{"formula": "BiCdS2Br", "sg": "C2/m, #12", "case": "vacancy on the S sublattice, site 4i at 0.36 0 0.95", "xc": "r²SCAN with HSE06 band edges", "remark": "further charges may be stable", "transition level above valence band (+2/0) [eV]": 1.64, "transition level below conduction band (+2/0) [eV]": 0.95}
{"formula": "Na2PdO2", "sg": "Immm, #71", "case": "vanadium incorporated on the Pd sublattice", "xc": "HSE06 hybrid DFT", "transition level above valence band (+1/0) [eV]": 1.85, "transition level below conduction band (+1/0) [eV]": 1.26}
{"formula": "half-Heusler YPdBi", "sg": "F-43m", "case": "Y vacancy", "xc": "r²SCAN with HSE06 band edges", "transition level above valence band (0/-1) [eV]": 0.01, "transition level below conduction band (0/-1) [eV]": 0.30, "transition level above valence band (-1/-2) [eV]": 0.04, "transition level below conduction band (-1/-2) [eV]": 0.27, "transition level above valence band (-2/-3) [eV]": 0.08, "transition level below conduction band (-2/-3) [eV]": 0.22}
{"formula": "MgSiAsP", "sg": "I212121, #24", "case": "vacancy on the P sublattice", "xc": "DD-RSH-CAM", "remark": "further charges may be stable", "transition level above valence band (+3/+1) [eV]": 0.41, "transition level below conduction band (+3/+1) [eV]": 1.61, "transition level above valence band (+1/0) [eV]": 0.98, "transition level below conduction band (+1/0) [eV]": 1.05, "transition level above valence band (0/-1) [eV]": 1.17, "transition level below conduction band (0/-1) [eV]": 0.86}
{"formula": "InGa7N8", "sg": "Cm, #8", "case": "vacancy on the In sublattice", "xc": "HSE06 hybrid DFT", "transition level above valence band (0/-1) [eV]": 1.57, "transition level below conduction band (0/-1) [eV]": 1.12, "transition level above valence band (-1/-2) [eV]": 1.94, "transition level below conduction band (-1/-2) [eV]": 0.75, "transition level above valence band (-2/-3) [eV]": 2.47, "transition level below conduction band (-2/-3) [eV]": 0.22}
{"formula": "skippenite (Bi2TeSe2)", "sg": "R-3m", "case": "Te vacancy", "xc": "DD-RSH-CAM", "transition level above valence band (+2/0) [eV]": 0.79, "transition level below conduction band (+2/0) [eV]": 0.29}
{"formula": "cubic Y2O3", "case": "Si–N complex (Si_Y–N_O)", "xc": "HSE06 hybrid DFT", "transition level above valence band (+1/0) [eV]": 2.33, "transition level below conduction band (+1/0) [eV]": 3.33, "transition level above valence band (0/-2) [eV]": 4.87, "transition level below conduction band (0/-2) [eV]": 0.79}
{"formula": "Fr3Lu(PO4)2", "sg": "P-3m1, #164", "case": "Cl incorporated on the O sublattice, site 2d at 1/3 2/3 0.87", "xc": "r²SCAN with HSE06 band edges", "transition level above valence band (+1/0) [eV]": 3.72, "transition level below conduction band (+1/0) [eV]": 2.36, "transition level above valence band (0/-1) [eV]": 3.89, "transition level below conduction band (0/-1) [eV]": 2.19}
{"formula": "Ca(SCN)2", "sg": "C2/c, #15", "case": "interstitial H atom", "xc": "DD-RSH-CAM", "transition level above valence band (+1/-1) [eV]": 2.92, "transition level below conduction band (+1/-1) [eV]": 3.01}
{"formula": "BN", "sg": "F-43m", "case": "interstitial Cu", "xc": "r²SCAN with HSE06 band edges", "transition level above valence band (+2/+1) [eV]": 0.29, "transition level below conduction band (+2/+1) [eV]": 5.51, "transition level above valence band (+1/0) [eV]": 4.57, "transition level below conduction band (+1/0) [eV]": 1.23}
{"formula": "La3AlO6", "sg": "Cmc21, #36", "case": "Mg incorporated on the La sublattice, site 8b at 0.19 0.39 0.04", "xc": "r²SCAN with HSE06 band edges", "remark": "further charges may be stable", "transition level above valence band (+1/-1) [eV]": 1.35, "transition level below conduction band (+1/-1) [eV]": 4.45}
{"formula": "2H-WS2", "sg": "P63/mmc", "case": "vacancy of S next to a vacancy of S", "xc": "r2SCAN meta-GGA", "remark": "v_S–v_S(-2) has its parts in two layers", "transition level above valence band (-1/-2) [eV]": 1.27}
{"formula": "CaMg3GeN4", "sg": "Cm", "case": "Li on Mg's site, site 2a at 0.79 0 0.15", "xc": "HSE06 hybrid DFT", "remark": "further charges may be stable", "transition level above valence band (0/-1) [eV]": 0.56, "transition level below conduction band (0/-1) [eV]": 1.76}
{"formula": "BeSiAsP", "sg": "I212121, #24", "case": "vacancy on the P sublattice", "xc": "HSE06 hybrid DFT", "transition level above valence band (+1/0) [eV]": 0.88, "transition level below conduction band (+1/0) [eV]": 0.65, "transition level above valence band (0/-1) [eV]": 1.37, "transition level below conduction band (0/-1) [eV]": 0.15}
{"formula": "BaSi2P2", "sg": "P42mc, #105", "case": "vacancy on the P sublattice", "xc": "r²SCAN with HSE06 band edges", "transition level above valence band (+1/0) [eV]": 0.57, "transition level below conduction band (+1/0) [eV]": 0.77, "transition level above valence band (0/-1) [eV]": 0.86, "transition level below conduction band (0/-1) [eV]": 0.48}
{"formula": "Ca5(BO3)3F", "sg": "Cm", "case": "S on F's site", "xc": "r²SCAN with HSE06 band edges", "transition level above valence band (+1/0) [eV]": 1.53, "transition level below conduction band (+1/0) [eV]": 4.51, "transition level above valence band (0/-1) [eV]": 1.72, "transition level below conduction band (0/-1) [eV]": 4.32}
{"formula": "P2N6H10S", "sg": "P21/c, #14", "case": "F incorporated on the S sublattice", "xc": "HSE06 hybrid DFT", "transition level above valence band (+1/-1) [eV]": 3.03, "transition level below conduction band (+1/-1) [eV]": 2.62}
{"formula": "3C-SiC", "case": "vacancy–O complex (V_C–O_C)", "xc": "r2SCAN meta-GGA", "transition level above valence band (+4/+3) [eV]": -0.12, "transition level above valence band (+3/+2) [eV]": 0.06, "transition level above valence band (+2/+1) [eV]": 0.95, "transition level above valence band (+1/0) [eV]": 1.42}
{"formula": "AgBiS2", "sg": "R-3m, #166", "case": "F incorporated on the S sublattice", "xc": "r²SCAN with HSE06 band edges", "remark": "further charges may be stable", "transition level above valence band (+1/-1) [eV]": 1.02, "transition level below conduction band (+1/-1) [eV]": 0.09}
{"formula": "Ba5SnTe6", "sg": "C2/m, #12", "case": "interstitial H atom", "xc": "DD-RSH-CAM", "transition level above valence band (+1/-1) [eV]": 1.32, "transition level below conduction band (+1/-1) [eV]": 1.23}
{"formula": "NiAs-type BaO", "case": "S incorporated on the O sublattice", "xc": "HSE06 hybrid DFT", "transition level above valence band (+2/0) [eV]": 0.82, "transition level below conduction band (+2/0) [eV]": 2.98}
{"formula": "LaBiO4", "sg": "C2/c, #15", "case": "Pm incorporated on the La sublattice", "xc": "r²SCAN with HSE06 band edges", "remark": "4f levels left out", "transition level above valence band (+4/+3) [eV]": 0.51, "transition level below conduction band (+4/+3) [eV]": 1.94}
{"formula": "monoclinic As2Se3", "case": "interstitial Cu atom", "xc": "r²SCAN+rVV10 with HSE06 band edges", "transition level above valence band (+1/-1) [eV]": 1.60, "transition level below conduction band (+1/-1) [eV]": 0.40}
{"formula": "Na2Te2O5", "sg": "C2/c, #15", "case": "Te self-interstitial", "xc": "HSE06 hybrid DFT", "remark": "further charges may be stable", "transition level above valence band (+4/+2) [eV]": 1.17, "transition level below conduction band (+4/+2) [eV]": 2.92, "transition level above valence band (+2/0) [eV]": 1.93, "transition level below conduction band (+2/0) [eV]": 2.16, "transition level above valence band (0/-2) [eV]": 2.90, "transition level below conduction band (0/-2) [eV]": 1.19}